{"formula": "NaFePO4", "sg": "Pna21", "xc": "r²SCAN+U", "magnetic moment [μB per atom]": 0.00}
{"formula": "Mn2FeNiB2", "sg": "Fmm2", "xc": "r²SCAN", "magnetic moment [μB per atom]": 1.01}
{"formula": "Cu9Cd3SnSb3S13", "sg": "R3", "xc": "HSE06", "magnetic moment [μB per atom]": 0.00}
{"formula": "Nd7ThB48", "sg": "Pm-3m", "xc": "r²SCAN", "remark": "4f moments left out", "magnetic moment [μB per atom]": 0.00}
{"formula": "Be2 Ca1 Sb2", "sg": "C2/m", "xc": "HSE06", "magnetic moment [μB per atom]": 0.00}
{"formula": "Na1 S2 Ta1", "sg": "P-6m2", "xc": "r²SCAN", "magnetic moment [μB per atom]": 0.00}
{"formula": "Li3Ru4O8", "sg": "R3m", "xc": "r²SCAN", "magnetic moment [μB per atom]": 0.33}
{"formula": "Ge5 I1 Te4", "sg": "I4/mmm", "xc": "r²SCAN+rVV10", "magnetic moment [μB per atom]": 0.00}
{"formula": "F3 Mo4 Nb3 S14 Sr3", "sg": "P-6", "xc": "r²SCAN", "magnetic moment [μB per atom]": 0.00}
{"formula": "H9 Ir1 Li2 Ni6", "sg": "P-31m", "xc": "r²SCAN", "magnetic moment [μB per atom]": 0.00}
{"formula": "Al1 As3 Ga2", "sg": "Imm2", "xc": "HSEsol", "magnetic moment [μB per atom]": 0.00}
{"formula": "Hg2 O4 W1", "sg": "C2/c", "xc": "r²SCANh", "magnetic moment [μB per atom]": 0.00}